First-principles data

* Cu2O(100) with 5.6 bridging OH per nm² (a model of copper's native oxide), reaction Hf(NMe2)4 → Hf(NMe2)3* + NMe2* (Hf(NMe2)4 = tetrakis(dimethylamido)hafnium) at a full inhibitor layer of butylphosphonic acid (bound by BuPO3H2 + OH* → PC4H10O3* + H2O; 5.6 per nm²), less one molecule per cell,, 1.43 nm² cell, gas at 10 Pa: transition-state theory on HSE06-D3(BJ)//r2SCAN+rVV10 (remark: not checked against measurements; from a constrained structure, not a true saddle; the final products' energy is unknown; the reference layer relaxed to a lower form; with estimated vibrations) log10 of the net rate per site in s⁻¹, ignoring competing reactions (150 °C) -93.4, log10 of the net rate per site in s⁻¹, ignoring competing reactions (250 °C) -76.6, log10 of the net rate per site in s⁻¹, ignoring competing reactions (350 °C) -65.1
* clean W(110), reaction HfCp(NMe2)3 → C11H22HfN3* + H* (by C-H scission; HfCp(NMe2)3 = (cyclopentadienyl)tris(dimethylamido)hafnium) at a full inhibitor layer of C6H6 (bound by C6H6 → C6H5* + ½ H2; 2.7 per nm²), less one molecule per cell,, 1.48 nm² slab cell, gas phase at 10 Pa: transition-state theory on rev-vdW-DF2//r2SCAN+rVV10 (remark: not checked against measurements; assumes that the H is carried off; with estimated vibrations) log10 of the net rate per site in s⁻¹, ignoring competing reactions (150 °C) -2.0, log10 of the net rate per site in s⁻¹, ignoring competing reactions (250 °C) -1.2, log10 of the net rate per site in s⁻¹, ignoring competing reactions (350 °C) -2.1
* a-HfO2 (6.7 OH/nm²), reaction O-[C4H12NSi]* + HfCp2Cl2 → O-Hf(C5H5)2Cl* + [C4H12NSi]Cl (HfCp2Cl2 = dichlorobis(cyclopentadienyl)hafnium) at a full inhibitor layer of bis(dimethylamino)dimethylsilane (bound by SiMe2(NMe2)2 + H* → SiC4H12N* + C2H7N; 1.7 per nm²), 1.19 nm² slab cell, gas phase at 10 Pa: transition-state theory on ωB97M-V//r2SCAN+rVV10 (remark: not checked against measurements; from a constrained structure, not a true saddle; one patch of a glass that a learned potential made; the final products' energy is unknown; with estimated vibrations) log10 of the net rate per site in s⁻¹, ignoring competing reactions (150 °C) -36.1, log10 of the net rate per site in s⁻¹, ignoring competing reactions (250 °C) -29.3, log10 of the net rate per site in s⁻¹, ignoring competing reactions (350 °C) -24.6
* amorphous Si3N4 with 4.3 NH2 and 4.3 NH per nm², reaction [C5H7O2]* + Hf(NEtMe)4 → NEtMe* + [C5H7O2]Hf(NEtMe)3 (Hf(NEtMe)4 = tetrakis(ethylmethylamido)hafnium) at a full inhibitor layer of acetylacetone (enol) (bound by Hacac + NH2* → C5H7O2* + NH3; 3.4 per nm²), 1.16 nm² cell, gas at 10 Pa: transition-state theory on ωB97M-V//r2SCAN+rVV10 (remark: not checked against measurements; from a constrained structure, not a true saddle; its edge-sharing tetrahedra may be unusually reactive; one patch of a glass that a learned potential made; other bonds change too; the final products' energy is unknown; the slab has a lower form; with estimated vibrations) log10 of the net rate per site in s⁻¹, ignoring competing reactions (150 °C) -66.4, log10 of the net rate per site in s⁻¹, ignoring competing reactions (250 °C) -54.7, log10 of the net rate per site in s⁻¹, ignoring competing reactions (350 °C) -46.7
* clean Pt(111), reaction Mo(MeCp)(CO)2(NO) → Mo(MeCp)(CO)2* + NO* (Mo(MeCp)(CO)2(NO) = dicarbonyl(methylcyclopentadienyl)(nitrosyl)molybdenum), 1.07 nm² slab cell, gas phase at 10 Pa: transition-state theory on r2SCAN+rVV10 (remark: this method missed its lab check on sticking probabilities; its electronic state is in doubt; the product can fall back, so it assumes a further step that takes 1 s) log10 of the net rate per site in s⁻¹, ignoring competing reactions (150 °C) 4.2, log10 of the net rate per site in s⁻¹, ignoring competing reactions (250 °C) 4.0, log10 of the net rate per site in s⁻¹, ignoring competing reactions (350 °C) 3.5, log10 of the net rate per site in s⁻¹, ignoring competing reactions (450 °C) 3.0
* amorphous SiO2 with 4.1 OH per nm², reaction [C4H12NSi]* + Mo(CO)6 → [C4H12NSi]Mo(CO)5* + CO at a full inhibitor layer of bis(dimethylamino)dimethylsilane (bound by SiMe2(NMe2)2 + H* → SiC4H12N* + C2H7N; 2.1 per nm²), 1.45 nm² cell, gas at 10 Pa: transition-state theory on ωB97M-V//r2SCAN+rVV10 (remark: not checked against measurements; one patch of a glass that a learned potential made; the slab has a lower form; with estimated vibrations) log10 of the net rate per site in s⁻¹, ignoring competing reactions (150 °C) -13.7, log10 of the net rate per site in s⁻¹, ignoring competing reactions (250 °C) -11.1, log10 of the net rate per site in s⁻¹, ignoring competing reactions (350 °C) -9.3
* clean Ru(0001), reaction Hf(NO3)4 → HfN4O12* (with its ring open) at a full inhibitor layer of butanethiol (bound by BuSH → C4H9S* + ½ H2; 5.7 per nm²), less one molecule per cell,, 1.57 nm² slab cell, gas phase at 10 Pa: transition-state theory on rev-vdW-DF2//r2SCAN+rVV10 (remark: not checked against measurements; from a constrained structure, not a true saddle; the adsorbed precursor is ionized, so this holds only at about one per cell; the inhibitors move aside, over an unknown barrier; the top may be a constrained point on the way into the layer; with estimated vibrations) log10 of the net rate per site in s⁻¹, ignoring competing reactions (150 °C) 4.1, log10 of the net rate per site in s⁻¹, ignoring competing reactions (250 °C) 1.8, log10 of the net rate per site in s⁻¹, ignoring competing reactions (350 °C) -0.9
* clean TiN (100) facet, reaction Ru(dmbd)(CO)3 → Ru(CO)3* + dmbd* (Ru(dmbd)(CO)3 = tricarbonyl(2,3-dimethylbutadiene)ruthenium) at a full inhibitor layer of butanethiol (bound by BuSH → C4H9S* + ½ H2; 5.6 per nm²), less one molecule per cell,, 1.78 nm² slab cell, gas phase at 10 Pa: transition-state theory on optB88-vdW//r2SCAN+rVV10 (remark: not checked against measurements; from a constrained structure, not a true saddle; its electronic state is in doubt; the final products' energy is unknown; the inhibitors move aside, over an unknown barrier; the reference layer relaxed to a lower form; with estimated vibrations) log10 of the net rate per site in s⁻¹, ignoring competing reactions (150 °C) -54.0, log10 of the net rate per site in s⁻¹, ignoring competing reactions (250 °C) -44.4, log10 of the net rate per site in s⁻¹, ignoring competing reactions (350 °C) -37.8
* clean Mo(110), reaction MoCl5 → MoCl4* + Cl* at a full inhibitor layer of aniline (bound by aniline → C6H6N* + ½ H2; 2.6 per nm²), 1.54 nm² slab cell, gas phase at 10 Pa: transition-state theory on r2SCAN+rVV10 (remark: not checked against measurements; each molecule is taken to wait as the bound ion; from a constrained structure, not a true saddle; the adsorbed precursor is ionized, so this holds only at about one per cell; the inhibitors move aside, over an unknown barrier; the top may be a constrained point on the way into the layer; with estimated vibrations) log10 of the net rate per site in s⁻¹, ignoring competing reactions (250 °C) -11.9, log10 of the net rate per site in s⁻¹, ignoring competing reactions (400 °C) -6.6, log10 of the net rate per site in s⁻¹, ignoring competing reactions (550 °C) -3.7
* clean Cu(111), reaction Ru(EtCp)2 → C14H17Ru* + H* (by C-H scission; Ru(EtCp)2 = bis(ethylcyclopentadienyl)ruthenium) at a full inhibitor layer of ethanethiol (bound by EtSH → C2H5S* + ½ H2; 6.1 per nm²), less one molecule per cell,, 1.48 nm² slab cell, gas phase at 10 Pa: transition-state theory on optB88-vdW//r2SCAN+rVV10 (remark: not checked against measurements; assumes that the H is carried off; with estimated vibrations) log10 of the net rate per site in s⁻¹, ignoring competing reactions (150 °C) -8.4, log10 of the net rate per site in s⁻¹, ignoring competing reactions (250 °C) -6.9, log10 of the net rate per site in s⁻¹, ignoring competing reactions (350 °C) -5.9
* amorphous WO3 surface bearing 4.1 OH groups per square nanometer, a model of the native oxide on W metal, reaction O-H* + HfCpCl3 → O-HfCl3* + CpH (HfCpCl3 = trichloro(cyclopentadienyl)hafnium), 1.46 nm² slab cell, gas phase at 10 Pa: transition-state theory on rev-vdW-DF2//r2SCAN+rVV10 (remark: this method missed its lab check on sticking probabilities; one patch of a glass that a learned potential made; with estimated vibrations) log10 of the net rate per site in s⁻¹, ignoring competing reactions (150 °C) 0.0, log10 of the net rate per site in s⁻¹, ignoring competing reactions (250 °C) -0.5, log10 of the net rate per site in s⁻¹, ignoring competing reactions (350 °C) -0.8, log10 of the net rate per site in s⁻¹, ignoring competing reactions (450 °C) -0.9
* a-Al2O3 (7.2 OH/nm²), reaction O-H* + HfCl4 → O-HfCl3* + HCl at a full inhibitor layer of butylphosphonic acid (bound by BuPO3H2 + OH* → PC4H10O3* + H2O; 5.4 per nm²), 1.11 nm² slab cell, gas phase at 10 Pa: transition-state theory on rev-vdW-DF2//r2SCAN+rVV10 (remark: not checked against measurements; from a constrained structure, not a true saddle; one patch of a glass that a learned potential made; the final products' energy is unknown; the reference layer relaxed to a lower form; the slab has a lower form; with estimated vibrations) log10 of the net rate per site in s⁻¹, ignoring competing reactions (150 °C) -76.9, log10 of the net rate per site in s⁻¹, ignoring competing reactions (250 °C) -62.2, log10 of the net rate per site in s⁻¹, ignoring competing reactions (350 °C) -52.2